Computed values

Task: estimate the r2SCAN+rVV10 result for a surface Si atom (bonded to 3 Si, and to Si of the adsorbate; 0.4 Å below the adsorbate-free surface's top heavy atom; one of 2 alike) beside intact adsorbed SiCl2 on clean Si(100)-p(2×2) surface with asymmetric dimers (coverage = 0.85/nm2) (remark: at best metastable, as a reacted form is lower).
Answer: minimum Si–Si bond length 2.36 Å, longest Si-Si bond distance 2.46 Å and Si–Si bond length to the adsorbate 2.32 Å

Q: What does r²SCAN give for the P42/nmc tetragonal modification of Hf$_{0.5}$Zr$_{0.5}$O$_{2}$ (epitaxially strained to the (001) plane of the polar phase at -2% biaxial strain, in its own lowest-energy orientation, single Hf$_{16}$Zr$_{16}$O$_{64}$ SQS) (remark: the same calculation in r2SCAN+rVV10 missed its lab check)?
A: The total energy relative to the ferroelectric orthorhombic (Pca2_1) film is 49.9 meV per formula unit.